Simulation summary

Formula  Space group  Theory  Remark  Result
Ti3NbSi8  Cm  DFT-r2SCAN  -  mean atomic volume 14.3 Å³/atom
B<sub>3</sub>NAsSb  #156  PET-OMat-S (machine-learned potential)  without LO-TO splitting  ω<sub>max</sub>(Γ) 943 1/cm